| compound | space group | functional | mean Bader basin volume (Fe) [Å³] | mean Bader basin volume (Ni) [Å³] | mean Bader basin volume (Pt) [Å³] |
|---|---|---|---|---|---|
| Fe6Ni5Pt | Cmmm | r²SCAN | 10.6 | 11.7 | 17.8 |